Within r2SCAN meta-GGA, interstitial H in ZnInGaO4 in R3m (ordered model, charge +1) (remark: rough, as an atom is too loosely held to be harmonic) is found to have a radial force constant of the shortest H–O pair of 45.5 eV/Å², a force constant k of the H–Zn stretch (3 nearest Zn atoms) of 2.2 eV/Å², a radial force constant kr between H and each of the 2nd to 4th closest neighbouring O atoms of -0.5 eV/Å² and a radial force constant of the shortest H–In pair of 1.7 eV/Å².